DFT results

A neutral Ru vacancy in ScRuNiSi2 in I-4m2 (25 atoms/cell) was studied in HSE03, where its electronic density of states near the Fermi level (within about 0.4 eV) equals 0.359 states/eV per atom.
A neutral Sn vacancy (site 2 of 3) in AgSn5 in Fmmm (24-atom supercell, Sn-rich conditions) was studied in HSE06 (remark: doubtful: it includes the strain energy of another functional's geometry), where its E_form equals 0.34 eV.
The (001) surface of RhCo3Ni2Al6 in C2/m (6.1 Å film) was studied in PBEsol, where its electron work function equals 4.92 eV.
HfZrMo2O10 in P-1 was studied in HSE06 (remark: doubtful: it relaxed to a cell whose proportions differ from the given one's by over 8%), where its calculated band gap equals 3.66 eV.
KRbU2O6 in Fm-3m was studied in PBEsol (remark: doubtful: the gap is so narrow that the bands may be inverted), where its electron effective mass equals 2.47 m₀.
Within BEEF-vdW, a neutral Hf vacancy (site 1 of 3) in MgHf3Pd4 in P4/mmm (32-atom supercell, elemental reference states) (remark: doubtful: it includes the strain energy of another functional's geometry) is found to have an E_form of 1.35 eV.
Mg on the Zn site in NiZnAs in F-43m (1 of 8 replaced) was studied in PBEsol+DMFT, where its largest paramagnetic-state d-shell local moment at long times equals 0.052 μ_B and its largest instantaneous d-shell magnetic moment equals 0.946 μ_B.
The (110) facet of MgSiO3 post-perovskite in Cmcm (10.3 Å thin film) was studied in PBEsol, where its ionization potential (IP) equals 6.08 eV.
Within r²SCAN+D3(BJ)+SOC, La4Y4BiSb3 in I4mm is found to have an electronic density of states near the Fermi level (within about 0.4 eV) of 0.900 states/eV per atom and a LaYBi–LaYSb mixing energy (P4/nmm endmembers as reference) of 0.913 meV/atom.
Within HISS, the (001) facet of GdS2 in P21/c (15.5 Å thin film) is found to have a maximum local spin moment of 7.012 μ_B.
Within r²SCAN+SOC, a neutral Al-on-Ti antisite in TiMoAlN in P-3m1 (32-atom cell) is found to have an electronic density of states near the Fermi level (within about 0.4 eV) of 0.586 states/eV per atom.
Within r2SCAN, YBiMo2N6 in C2/c is found to have a threshold energy for strong absorption (10 per micrometer) of 2.350 eV, an optical reflectance for 589 nm light of 33.34 %, a n(589 nm) of 3.729, a n(193 nm) of 2.006 and an imaginary refractive index (193 nm) of 2.004.